r2SCAN predicts that orthorhombic CaIrZnSn in Cmc21 has a reflectance (450 nm) of 46 %, a reflectance (550 nm) of 48 %, a reflectance (633 nm) of 58 % and a reflectance (650 nm) of 60 %.
r2SCAN gives BiPaO4 in I41/amd a field gradient Vzz (O) of -0.65 ×10²¹ V/m², a field gradient's asymmetry (O) of 0.40, a quadrupole coupling size (O) of 0.405 MHz and a highest NQR line (O) of 0.118 MHz.
r2SCAN predicts that tetragonal BaCo4Sn6 in I-42m has a mean Bader charge (Ba) of 1.09 e, a mean Bader charge (Co) of -0.36 e and a mean Bader charge (Sn) of 0.06 e.
HSE06 gives hexagonal Y4AuC2Sb in P-6m2 a calculated band gap with spin-orbit coupling of 0.00 eV.
r2SCAN gives monoclinic Ca2AgAl6 in C2/m a unscreened plasma energy of free electrons of 4.73 eV, a least unscreened plasma energy over polarisations of 4.33 eV, a lowest plasmon of 13.35 eV, a plasmonic quality −ε1/ε2 at 633 nm of 0.33, a sunlight absorbed by an opaque piece of 33 % and a daylight through a 10 nm film of 17 %.
r2SCAN predicts that tetragonal Na2YbGeO4 in I-42m has an energy of formation of -2.20 eV per atom.
r2SCAN predicts that ScNiRhGa in F-43m has a magnetisation of 0.13 T and a spin polarisation at Fermi level of -15 %.
r2SCAN gives La4AuGeO in Cmcm a states at the Fermi level of 0.56 per eV per atom.
r2SCAN predicts that cubic Pt7Cu in Fm-3m has an absorption of a small sphere in water (400 to 700 nm) of 12 μm²/μm³ and an absorption of a small sphere in water (700 to 1350 nm) of 2.0 μm²/μm³.
r2SCAN predicts that tetragonal Ti4Nb4Zn in I4/mmm has a states at the Fermi level per eV per atom of its element (Ti 3d) of 1.33, a states at the Fermi level per eV per atom of its element (Nb 4d) of 0.93 and a states at the Fermi level per eV per atom of its element (Zn 3d) of 0.016.
r2SCAN gives Sr2Pt3AgAl4 in P-4m2 an energy of formation of -0.87 eV per atom.
r2SCAN gives trigonal Li3ScAs2 in P-3m1 a volume of 15.9 Å³ per atom.
r2SCAN predicts that monoclinic RhCu4Zn in C2/m has a resistivity times mean free path along worst axis of 14.1 ×10⁻¹⁶ Ω m².
r2SCAN+rVV10 gives monoclinic C12H22Si2 in P21/c an elastic constant (C44) of 10.1 GPa, an elastic constant (C55) of 5.9 GPa, an elastic constant (C66) of 4.2 GPa, an elastic constant (C15) of -0.5 GPa, an elastic constant (C25) of -1.2 GPa and an elastic constant (C35) of -1.0 GPa.
r2SCAN gives Pd25Ge9 in P-3 a volume of 14.9 Å³ per atom.
HSE06 predicts that orthorhombic EuAl3AmO7 in Cmm2 has a calculated least direct gap of 0.24 eV.
r2SCAN gives TiMo2Cr in F-43m a plasma frequency of 5.31 eV, a rms Fermi velocity of 4.48 ×10⁵ m/s and a resistivity times mean free path of 8.26 ×10⁻¹⁶ Ω m².
r2SCAN+rVV10 predicts that CsLiGd2S4 in Cmcm has a quadrupole coupling size (Li) of 0.080 MHz, a highest NQR line (Li) of 0.041 MHz, a field gradient Vzz (Gd) of 3.99 ×10²¹ V/m², a field gradient's asymmetry (Gd) of 0.64, a quadrupole coupling size (Gd) of 122 MHz and a highest NQR line (Gd) of 65.2 MHz.
r2SCAN gives tetragonal Ba2CaPd4In3 in P-4m2 a unscreened plasma energy of free electrons of 3.72 eV, a least unscreened plasma energy over polarisations of 3.32 eV, a lowest plasmon of 9.59 eV, a plasmonic quality −ε1/ε2 at 633 nm of 0.71, a sunlight absorbed by an opaque piece of 39 % and a daylight through a 10 nm film of 46 %.
r2SCAN predicts that tetragonal TiIn2 in P4/mmm has a states at the Fermi level per eV per atom of its element (Ti 3d) of 0.75, a states at the Fermi level per eV per atom of its element (In 5s) of 0.052 and a states at the Fermi level per eV per atom of its element (In 5p) of 0.25.
r2SCAN gives hexagonal Y3O in P6322 an energy of formation of -1.52 eV per atom.
r2SCAN gives cubic CuCdCr4Se8 in F-43m a states at the Fermi level of 0.34 per eV per atom.
r2SCAN predicts that monoclinic KCuTiSe3 in P21/m has an energy of formation of -1.16 eV per atom.
r2SCAN predicts that tetragonal Sr2RhPt3In4 in P-4m2 has a mean Bader charge (Sr) of 1.45 e, a mean Bader charge (Rh) of -0.70 e, a mean Bader charge (Pt) of -1.34 e and a mean Bader charge (In) of 0.46 e.